r2SCAN+rVV10 run on alpha-AlF3 (01-12), 5-fold coordinated site, top Al atom (originally bonded to 5 F) carrying 1 OH (the surface has 1 F fewer), A = 1.92 nm² per surface cell finished: Bader charge of the Al atom = 2.64 e, total Bader charge of the ligands = -0.84 e, outward displacement of the Al atom = 0.00 Å, length of the Al atom's shortest bond to the surface = 1.74 Å, number of the Al atom's remaining bonds to the surface = 4